Simulation summary

Calculations on C1 N1 Re2 W2 in P-6m2, hexagonal with PBEsol yield a computed band gap E_g of 0.0 eV.

Calculations on As1 I1 Zn2 in I-42d, tetragonal with r²SCAN yield a computed band gap E_g of 1.8 eV.

Calculations on Al2 As1 Cu1 Se2 in I-4m2, tetragonal with r²SCAN yield a computed band gap E_g of 1.1 eV.

Calculations on NdTaO4 in P2/c with HSE06 (remark: 4f levels left out) yield a computed minimum direct band gap of 5.97 eV and a computed band gap in the presence of spin-orbit coupling of 5.54 eV.

Calculations on Ag1 Li2 Ta1 Te4 in P2/m, monoclinic with r²SCAN yield a K_0 of 38 GPa.

With r²SCAN, we obtain for Co1 Na1 O4 Pt1 (100) in P4122, tetragonal (no spin) (remark: may be polar) a specific surface energy of 1.9 J/m2.

Calculations on Be1 Co2 O4 in Pnma, orthorhombic with r²SCAN+U+rVV10 yield a formation energy per atom of -1.7 eV/atom.

With r²SCAN, we obtain for HfGeO4 in I41/amd (temperature: 300) a r2SCAN BTE lattice thermal conductivity along c at 300 K of 14.35 W/m·K and a κ_lat/α_linear (r2SCAN, 300 K) of 4.68 MW/m.

Calculations on beta-K2SO4-type rubidium tetrabromozincate with HSE06 yield a computed minimum direct band gap of 4.95 eV and a computed band gap in the presence of spin-orbit coupling of 4.86 eV.

With r²SCAN, we obtain for Sb2 Sn4 Te1 in R-3m, rhombohedral an average volume per atom of 30 Å³/atom.

With Meep, on r²SCAN, we obtain for PtO in P42/mmc an extinction ratio of the wire grid at 248 nm of 15.9 dB and a 248 nm transmittance as a wire-grid polarizer of 40 %.

With Meep, on r²SCAN with the gap of HSE06, we obtain for As4 Ba4 Pd3 Si16 in P-43n, cubic an extinction ratio of the wire grid at 365 nm of 37.5 dB and a 365 nm transmittance as a wire-grid polarizer of 63 %.

Calculations on Cd2 Mg2 S3 Se1 in R3m, rhombohedral with r²SCAN yield an average volume per atom of 25 Å³/atom.

Calculations on In1 Te2 in P-3m1, trigonal with r²SCAN+rVV10 yield a formation energy per atom of -0.2 eV/atom.

With phonons alone in r²SCAN, at 300 K, we obtain for Ca2 Cu1 H6 Ni1 in Fm-3m, cubic (spin-orbit: if heavy) an intrinsic (phonon-limited) resistivity ρ_e-ph at T = 300 K (r²SCAN plus SOC correction, if any) of 6.43 μΩ cm and a conduction-electron mean free path at 300 K calculated with r2SCAN plus any correction for spin-orbit interaction of 31.0 nm.

With r²SCAN, we obtain for Cd2 S2 Se6 Si3 in P2, monoclinic a rigidity modulus of 17 GPa and a modulus of elasticity of 43 GPa.